DFT results

We ran r²SCAN on La₇SnTa₇MoO₃₂(100) surface in P1 and found that its surface energy is 0.90 J/m². When TlInTeO₆(100) surface in Cmmm is calculated with r2SCAN+rVV10, the surface energy is 1.25 J/m². We ran r2SCAN+rVV10 on LiPaO₃(130) surface in C222₁ and found that its surface energy is 0.66 J/m². When CrSn₆Ge₆Te₁₃(123̄2) surface in R3 is calculated with r²SCAN, the surface energy is 0.27 J/m². We ran r²SCAN on the (11-20) surface of Ca3(PO4)2 in R-3m and found that its surface energy is 0.86 J/m². As measured, Fe2O3 (haematite, R-3c) has a mean surface energy of 1.357 J/m² (surface free energy in vacuo). When ferric oxide(100) surface in C2/m is calculated with r²SCAN, the surface energy is 0.56 J/m². When Ba₂CdTi₂O₇(102) surface in P4̄2₁m is calculated with r²SCAN, the surface energy is 0.78 J/m². We ran r²SCAN on Y₄Hf₅N₁₀(510) surface in Cm and found that its surface energy is 1.30 J/m². We ran r²SCAN on HfVO₃(011̄2) surface in R3̄ and found that its surface energy is 1.51 J/m². When the (110) surface of TbCuS2 in P21/c is calculated with r2SCAN+rVV10, the surface energy is 0.91 J/m². When the (2-1-12) surface of BiSbSiO6 in P312 is calculated with r²SCAN, the surface energy is 1.01 J/m². We ran r²SCAN on the (112) surface of AcNi2B2C in I4/mmm (no spin) and found that its surface energy is 1.04 J/m². When GdIn₆GaSe₂₀(001) surface in P1 is calculated with r2SCAN+rVV10, the surface energy is 0.23 J/m². When LaTaC₂(001) surface in Pnma is calculated with r²SCAN, the surface energy is 1.17 J/m². We ran r²SCAN on the (131) surface of HfW2B3 in Cmcm and found that its surface energy is 3.08 J/m². We ran r²SCAN on Sn₆SiO₈(213̄0) surface in P6₃mc and found that its surface energy is 0.35 J/m². When Pt₂BP₇F₂₄(0001) surface in R3m is calculated with r2SCAN+rVV10, the surface energy is 0.10 J/m². We ran r²SCAN on LiZn₂Be₂AlS₆(320) surface in Pna2₁ and found that its surface energy is 0.45 J/m². When the (101) surface of YRh3O6 in P212121 is calculated with r²SCAN (remark: may be polar), the surface energy is 1.92 J/m². When Sc₃HfN(0001) surface in P3̄m1 is calculated with r²SCAN, the surface energy is 1.22 J/m². We ran GGA-PBEsol on Zr₃O₃N₂(11̄1) surface in P1̄ and found that its surface energy is 1.04 J/m². When AgCuAl₂Se₄(001) surface in I4̄2m is calculated with r²SCAN (remark: may be polar), the surface energy is 1.07 J/m². When Sr₃FeGaO₆(111) surface in Cmcm is calculated with r2SCAN+U, the surface energy is 0.92 J/m². When WSi₂P₄(112̄0) surface in R3m is calculated with r²SCAN, the surface energy is 1.39 J/m². We ran r²SCAN on Zn₄SnP₂S₃(100) surface in I4̄m2 and found that its surface energy is 0.70 J/m². When Ti₅TaAlSnO(010) surface in Pmn2₁ is calculated with GGA-PBEsol, the surface energy is 2.03 J/m². We ran r²SCAN on zinc silicon phosphide(110) surface in Pca2₁ and found that its surface energy is 1.05 J/m². When Ir₆BeGa₄Al(001) surface in P4mm is calculated with r²SCAN, the surface energy is 1.79 J/m². When Hf₂TiTa₅Au₂(001) surface in Pmma is calculated with GGA-PBEsol, the surface energy is 1.66 J/m². We ran r²SCAN on Al₄Mo₂O₉(011̄2) surface in P3̄c1 and found that its surface energy is 1.73 J/m². When the (0001) surface of NaSnP in R3m is calculated with r2SCAN+rVV10 (remark: may be polar), the surface energy is 0.52 J/m². When SrLa₂Se₄(100) surface in I4̄2d is calculated with r²SCAN (remark: may be polar), the surface energy is 0.84 J/m².